DFT results

At the r²SCAN+rVV10 level, Sr₂SiTe₂S₂(001) surface in P2₁/m, no. 11 (Sr termination above Te and 2 S) shows a directionally averaged tensile surface stress of 0.2 N/m.
According to r²SCAN, the (010) face of zirconium ruthenium oxide Zr₃RuO in Cmcm, no. 63 (half a layer of O termination above Zr) has a directionally averaged tensile surface stress of -1.0 N/m.
At the r²SCAN level, the (100) face of hafnium cobalt silicide Hf₂Co₃Si₄ in Pbcn, no. 60 (half a layer of Co termination above Si) shows a directionally averaged tensile surface stress of 1.7 N/m.
According to r²SCAN, intermetallic Ti₃W(001) surface in P2₁/m, no. 11 (Ti termination above Ti and TiW) has a directionally averaged tensile surface stress of 2.6 N/m.
At the r²SCAN level, intermetallic Ta₄WMn(110) surface in P4/mmm, no. 123 (Ta₄WMn termination above Ta₄WMn) shows a directionally averaged tensile surface stress of 3.7 N/m.
According to r²SCAN, the (011) surface of NbFe6Al5 in Immm (ending in half a plane of Al over Fe, Al, Fe and Al) has a directionally averaged tensile surface stress of 0.9 N/m.
At the r²SCAN level, the (100) surface of Fe2B7 in Pbam (ending in FeB3 over 2 B) shows a directionally averaged tensile surface stress of 2.7 N/m.
According to r²SCAN, the (100) face of barium bismuth oxide Ba₃Bi₂O₆ in I4/mmm, no. 139 (Ba₃Bi₂O₆ termination above Ba₃Bi₂O₆) has a directionally averaged tensile surface stress of 0.0 N/m.
At the r²SCAN level, intermetallic ScPd₂In₄(001) surface in P4/mmm, no. 123 (half a layer of Pd termination above 2 In) shows a directionally averaged tensile surface stress of -1.4 N/m.
According to r²SCAN, the (111) surface of Ba2Pd5In4 in Fmmm (ending in half a plane of Pd over Ba) has a directionally averaged tensile surface stress of 0.9 N/m.
According to r²SCAN+U+rVV10, C₂₀H₂₈CoNa₂O₂₆(111) surface in P1̄, no. 2 (HO₃ termination above CH₅O) has a directionally averaged tensile surface stress of 0.1 N/m.
At the r²SCAN+rVV10 level, the (010) surface of Sb2TeSe5 in Cmcm (ending in 2 Se over 2 Se and 2 Sb) shows a directionally averaged tensile surface stress of -0.1 N/m.